Calculated properties

| compound | space group | case | experiment | method | remark | result |
|---|---|---|---|---|---|---|
| Hg7STe6 | R-3m | - | - | optB88-vdW | doubtful: it includes the strain energy of another functional's geometry | formation energy -0.14 eV per atom |
| In3GaAsSb3 | Pm | - | - | r2SCAN | - | mean distance from the As site to its 4 nearest neighbours 2.662 Å |
| Hf2ZrTiS4Se4 | C2/m | - | - | LDA | - | calculated band gap 0.00 eV |
| Fe2CoPt3 | P2/m | - | - | WC | - | density of states within about 0.2 eV of the Fermi level 0.881 states/eV per atom; spin polarisation near the Fermi level -56.43 %; largest spin moment on one atom 3.004 μB |
| tetragonal SrZrO3 | - | - | SrZrO3 (Pnma): formation enthalpy = -1767.3 kJ/mol, or -3.6634 eV/atom (298 K) | SevenNet-l3i5 (machine-learned potential) | - | formation energy -3.23 eV per atom |
| Ba2SiS4 | P2_1/m | - | - | HSE06 | - | calculated band gap 4.10 eV |
| Mg4ZnS4Se | R3m | - | - | AM05 | doubtful: it includes the strain energy of another functional's geometry | formation energy -1.19 eV per atom |
| AlGe2Sb | I-42d | - | - | QSGW | - | calculated smallest direct gap 0.939 eV |
| Be2Si2P3Bi | C2 | - | - | HSE06 | - | formation energy -0.20 eV per atom |
| Ta3Ag | Pm-3n | - | - | r2SCAN | - | density 15.21 g/cm³; mean distance to the nearest neighbour 2.686 Å; lattice constant a 5.218 Å; mean distance from the Ag site to its 12 nearest neighbours 2.917 Å |
| IrAs2 | P2_1/c | cell parameters taken from CoAs2 | - | r2SCAN | - | mean distance to the nearest neighbour 2.336 Å; mean distance from the Ir site to its 6 nearest neighbours 2.374 Å |
| Nb2Cu | Fmmm | - | - | PBEsol | without LO-TO splitting | highest zone-center phonon frequency 216 cm⁻¹ |